compound, case, functional, remark, shortest Mo–Mo bond length [Å], length of the longest molybdenum–molybdenum bond [Å], shortest Mo–C bond length to the adsorbate [Å], d_max(Mo–C) to the adsorbate [Å], Mo(surface)-O(adsorbate) bond distance [Å]
pristine Mo(110), "surface Mo atom (bonded to 10 Mo, and to 2 C and O of the adsorbate; 0.2 Å above the adsorbate-free surface's top heavy atom) beside the adsorbed product of the step CCTBA → CO* + C11H10Co2O5* (CCTBA dissociates at its Co-C bond), θ = 0.89 nm⁻²", r2SCAN+rVV10, the product may have lower forms, 2.63, 3.31, 2.19, 2.21, 2.35